First-principles data

Calculations on a neutral V_N center (2-fold site) in RbLaSiC₄N₈ [I4̄, tetragonal] (30-atom cell) with r²SCAN yield a net spin magnetization integrated over the cell of 1 μB and a largest on-site spin moment of 0.195 μB. Calculations on Co substituting for Zr in c-Zr3N4 [I-43d] (1 in 12) with r2SCAN+rVV10 (remark: doubtful: the moment doesn't fit the electron count, so bands are partly filled on this k-mesh) yield a net spin magnetization integrated over the cell of 1.326 μB and a largest on-site spin moment of 1.535 μB. Calculations on Ge substituting for Al (site 1 of 2) in Ga2AlAs3 [R3] (1 in 8) with N12 (remark: doubtful) yield a net spin magnetization integrated over the cell of 0.001 μB and a largest on-site spin moment of 0.000 μB. Calculations on a neutral Naᵢ center in ordered Cs₀.₅Na₀.₅PbBr₃ [R3, rhombohedral] (30-atom cell) with PBEsol (remark: doubtful: the moment doesn't fit the electron count, so bands are partly filled on this k-mesh) yield a net spin magnetization integrated over the cell of 0.565 μB and a largest on-site spin moment of 0.064 μB. Calculations on a Sb_Te center (site 3 of 3) in Ba₂MnTe₃ [Pnma, orthorhombic] (1 in 24) with r²SCAN (remark: not the ground state) yield a net spin magnetization integrated over the cell of 39 μB and a largest on-site spin moment of 4.478 μB. Calculations on a neutral N vacancy (next to 2 S) in VS2N3Cl2 [P-1] (32-atom cell) with LDA yield a net spin magnetization integrated over the cell of 1 μB and a largest on-site spin moment of 0.431 μB. With LAK, we obtain for a Cr_Mg center in magnesium aluminate (MgAl₂O₄) [I4₁/amd, tetragonal] (1 in 4) a net spin magnetization integrated over the cell of 4 μB and a largest on-site spin moment of 3.656 μB. With r²SCAN, we obtain for a N_O center (3-fold site) in gadolinium niobate (GdNbO₄) [C2/c, monoclinic] (1 in 16) (remark: doubtful: the run may have ended in a false, metastable or unconverged electronic or spin state) a net spin magnetization integrated over the cell of 29 μB. With PBEsol+D3(BJ), we obtain for a Ge_Al center in ordered Ga₀.₇₅Al₀.₂₅Se₀.₇₅S₀.₂₅ [P6₃mc, hexagonal] (1 in 6) (remark: doubtful) a net spin magnetization integrated over the cell of 0.207 μB and a largest on-site spin moment of 0.041 μB. Calculations on B substituting for Ge in Ba2GeP2 [P21/c] (1 in 8) with r2SCAN+D3(BJ)-ATM yield a net spin magnetization integrated over the cell of 1 μB and a largest on-site spin moment of 0.086 μB. With PBEsol, we obtain for a neutral Te_Hg center in ordered Hg₀.₂Zn₀.₈S₀.₄Te₀.₆ [R3m, rhombohedral] (40-atom cell) (remark: doubtful: the moment doesn't fit the electron count, so bands are partly filled on this k-mesh) a net spin magnetization integrated over the cell of 1.557 μB and a largest on-site spin moment of 0.429 μB. Calculations on a neutral V_Te center (site 1 of 6) in ordered W₀.₂₅Mo₀.₇₅S₀.₅Te₁.₅ [Cm, monoclinic] (24-atom cell) with HSE06 (remark: doubtful) yield a net spin magnetization integrated over the cell of 0.000 μB and a largest on-site spin moment of 0.000 μB. With r2SCAN-L, we obtain for In substituting for Si in orthorhombic ZnSiN2 [Pna21] (1 in 8) a net spin magnetization integrated over the cell of 1 μB and a largest on-site spin moment of 0.131 μB. Calculations on O substituting for N (next to 1 C) in MnC4N6 [P42/mnm] (1 in 24) with mBEEF (remark: not the ground state; doubtful: the run may have ended in a false, metastable or unconverged electronic or spin state) yield a net spin magnetization integrated over the cell of 19 μB. Calculations on a Si_N center (3-fold site) in SrN₆ [Fddd, orthorhombic] (1 in 36) with PBEsol+D3(BJ) yield a net spin magnetization integrated over the cell of 1 μB and a largest on-site spin moment of 0.346 μB. With PBEsol, we obtain for a neutral V_Li center (8-fold site) in Li₄RuH₆ [R3̄c, rhombohedral] (44-atom cell) a net spin magnetization integrated over the cell of 1 μB and a largest on-site spin moment of 0.234 μB. Calculations on a neutral V_Pb center in Sr₂TiPbO₆ [P2₁/c, monoclinic] (40-atom cell) with BEEF-vdW yield a net spin magnetization integrated over the cell of 4 μB and a largest on-site spin moment of 0.629 μB. With MS-B86bl, we obtain for a Rh_Ti center in titanium dioxide-II (1 in 8) a net spin magnetization integrated over the cell of 1 μB and a largest on-site spin moment of 0.580 μB. With LDA, we obtain for a Si_In center (site 5 of 5) in ordered In₀.₆₂₅Ga₀.₃₇₅Se [P3m1, trigonal] (1 in 15) (remark: doubtful) a net spin magnetization integrated over the cell of 0.249 μB and a largest on-site spin moment of 0.029 μB. Calculations on Cr substituting for Ga in chalcopyrite CuGaTe2 [I-42d] (1 in 10) with HSE06 yield a net spin magnetization integrated over the cell of 3 μB and a largest on-site spin moment of 3.781 μB. With r²SCAN, we obtain for a neutral Li_Co center in Na₂LiCoH₆ [P3̄m1, trigonal] (60-atom cell) a net spin magnetization integrated over the cell of 2 μB and a largest on-site spin moment of 0.218 μB. With rev-vdW-DF2, we obtain for a Bi_Ge center in BaZrGeO₅ [C2/c, monoclinic] (1 in 4) a net spin magnetization integrated over the cell of 0.999 μB and a largest on-site spin moment of 0.194 μB. With PBEsol, we obtain for a Sn_Nb center in Cs₂AgNbSe₄ [Fddd, orthorhombic] (1 in 4) a net spin magnetization integrated over the cell of 1 μB and a largest on-site spin moment of 0.090 μB. With PBEsol, we obtain for Lu substituting for Mg in MgO2 [Pa-3] (1 in 16) a net spin magnetization integrated over the cell of 1 μB and a largest on-site spin moment of 0.069 μB.